low-density a-InGaZnO4 (ρ = 4.75 g/cm³), O atom (bonded to 3 In; 3.14 Å from the defect) at an O vacancy (charge +2; the missing O was bonded to 2 In and 1 Zn; nearest metals In at 2.2 Å, Zn at 2.3 Å, In at 2.4 Å, Ga at 3.2 Å and In at 3.5 Å)
functional: LAK on r2SCAN geometries
remark: such values missed their lab check; a learned potential made the glass; includes a lasting rearrangement of the glass
NQCC C_Q for ¹⁷O: 5.27 MHz

amorphous ternary oxide containing gallium and zinc in a mole ratio of 1 to 5, O atom (bonded to 4 Zn; 2.94 Å from the defect) at an O vacancy holding one H (charge +1; as H on metal; the missing O was bonded to 4 Zn; nearest metals Zn at 1.7 Å, Zn at 2.1 Å, Zn at 2.8 Å, Zn at 3.2 Å and Zn at 3.6 Å)
functional: HSE06 on r2SCAN geometries
remark: such values missed their lab check; a learned potential made the glass; includes a lasting rearrangement of the glass
NQCC C_Q for ¹⁷O: -2.14 MHz

amorphous oxide with a metal composition of In:Ga:Zn = 1:3:6, O atom (of a hydroxyl; neighbours Zn at 2.04 Å (which has 5 O), Zn at 2.09 Å (4 O), In at 2.15 Å (6 O); H at 1.028 Å; 1.03 Å from the defect) at interstitial H (charge +1; as a hydroxyl; nearest metals Zn at 2.5 Å, Zn at 2.7 Å, In at 2.7 Å, Zn at 2.7 Å and Ga at 2.8 Å)
functional: r2SCAN
remark: such values missed their lab check; a learned potential made the glass; includes a lasting rearrangement of the glass; the sign means little, as η is near 1
NQCC C_Q for ¹⁷O: 3.88 MHz
EFG asymmetry parameter η: 0.79

amorphous oxide with a metal composition of In:Ga:Zn = 5:1:6, O atom (bonded to 1 In and 3 Zn; 3.65 Å from the defect) at interstitial H (charge -1; as a hydroxyl; nearest metals Zn at 2.3 Å, In at 2.6 Å, In at 2.8 Å, Zn at 2.9 Å and In at 2.9 Å)
functional: r2SCAN
remark: such values missed their lab check; a learned potential made the glass; it may ionize in a larger cell; metals trap two of the electrons, and in HSE06 such forms are almost never as stable as charge +1
NQCC C_Q for ¹⁷O: -2.63 MHz
EFG asymmetry parameter η: 0.39

amorphous In-Zn oxide (In:Zn = 1:1), O atom (bonded to 2 In and 2 Zn; 3.27 Å from the defect) (the higher in coupling of 2 such) at an O vacancy holding one H (charge +1; as H on metal; the missing O was bonded to 3 In and 1 Zn; nearest metals In at 2.0 Å, In at 2.3 Å, In at 2.5 Å, Zn at 2.6 Å and Zn at 2.6 Å)
functional: HSE06 on r2SCAN geometries
remark: such values missed their lab check; a learned potential made the glass
NQCC C_Q for ¹⁷O: 2.72 MHz

amorphous In-Ga oxide (In:Ga = 3:1), O atom (bonded to 3 In and 1 Ga at 1.87 to 2.45 Å), defect-free, quenched sample 2
functional: LAK on r2SCAN geometries
remark: such values missed their lab check; a learned potential made the glass
NQCC C_Q for ¹⁷O: 2.39 MHz

amorphous oxide with a metal composition of In:Ga:Zn = 1:3:2, O atom (bonded to 2 Ga and 1 Zn; 2.97 Å from the defect) at an O vacancy (charge 0; the missing O was bonded to 3 Ga; nearest metals Ga at 1.4 Å, Ga at 1.7 Å, Ga at 1.9 Å, Zn at 3.5 Å and Zn at 3.5 Å)
functional: r2SCAN
remark: such values missed their lab check; a learned potential made the glass
NQCC C_Q for ¹⁷O: 5.10 MHz
EFG asymmetry parameter η: 0.78

amorphous ternary oxide containing indium and zinc in a mole ratio of 1 to 3, O atom (bonded to 4 Zn; 2.67 Å from the defect) at an O vacancy holding one H (charge +1; as H on metal; the missing O was bonded to 2 In and 2 Zn; nearest metals Zn at 1.8 Å, In at 2.2 Å, In at 2.4 Å, Zn at 2.6 Å and Zn at 3.0 Å)
functional: LAK on r2SCAN geometries
remark: such values missed their lab check; a learned potential made the glass
NQCC C_Q for ¹⁷O: -2.57 MHz

amorphous In-Ga-Zn oxide (In:Ga:Zn = 2:1:1), O atom (bonded to 2 In and 1 Ga; 2.93 Å from the defect) at interstitial H (charge -1; as H on metal; nearest metals Ga at 1.7 Å, Ga at 1.7 Å, Ga at 2.8 Å, Ga at 3.1 Å and Zn at 3.3 Å)
functional: HSE06 on r2SCAN geometries
remark: such values missed their lab check; a learned potential made the glass; usually not the lowest form at this charge
NQCC C_Q for ¹⁷O: 5.65 MHz

amorphous oxide with a metal composition of In:Ga:Zn = 1:1:4, O atom (bonded to 4 Zn; 3.01 Å from the defect) at interstitial H (charge -1; as a hydroxyl; nearest metals In at 2.5 Å, Zn at 2.7 Å, Zn at 2.7 Å, Zn at 2.7 Å and Zn at 2.7 Å)
functional: r2SCAN
remark: such values missed their lab check; a learned potential made the glass; metals trap two of the electrons, and in HSE06 such forms are almost never as stable as charge +1; includes a lasting rearrangement of the glass
NQCC C_Q for ¹⁷O: -2.38 MHz
EFG asymmetry parameter η: 0.76

amorphous Ga2O3, O atom (bonded to 3 Ga; 2.96 Å from the defect) at an O vacancy (charge +2; the missing O was bonded to 3 Ga; nearest metals Ga at 2.0 Å, Ga at 2.1 Å, Ga at 2.7 Å, Ga at 3.0 Å and Ga at 3.0 Å)
functional: r2SCAN
remark: such values missed their lab check; a learned potential made the glass
NQCC C_Q for ¹⁷O: 6.65 MHz
EFG asymmetry parameter η: 0.30

amorphous oxide with a metal composition of In:Ga:Zn = 4:2:3, O atom (bonded to 2 In and 1 Ga; 2.91 Å from the defect) at interstitial H (charge -1; as a hydroxyl; nearest metals Zn at 2.4 Å, Zn at 2.6 Å, Ga at 2.7 Å, In at 2.8 Å and In at 2.8 Å)
functional: r2SCAN
remark: such values missed their lab check; a learned potential made the glass; metals trap two of the electrons, and in HSE06 such forms are almost never as stable as charge +1
NQCC C_Q for ¹⁷O: 4.59 MHz
EFG asymmetry parameter η: 0.40

amorphous In-Ga-Zn oxide (In:Ga:Zn = 3:1:1), O atom (bonded to 2 In, 1 Ga and 1 Zn; 2.85 Å from the defect) (the higher in coupling of 2 such) at an O vacancy holding one H (charge -1; as H on metal; the missing O was bonded to 3 In; nearest metals In at 1.8 Å, In at 1.9 Å, In at 2.1 Å, Ga at 3.5 Å and In at 3.7 Å)
functional: r2SCAN
remark: such values missed their lab check; a learned potential made the glass; it may ionize in a larger cell; metals trap two of the electrons, and in HSE06 such forms are almost never as stable as charge +1
NQCC C_Q for ¹⁷O: 3.90 MHz
EFG asymmetry parameter η: 0.30

amorphous oxide with a metal composition of In:Ga:Zn = 3:1:2, O atom (bonded to 3 In at 2.03 to 2.09 Å), pristine, quenched model 3
functional: HSE06 on r2SCAN geometries
remark: such values missed their lab check; a learned potential made the glass
NQCC C_Q for ¹⁷O: 4.76 MHz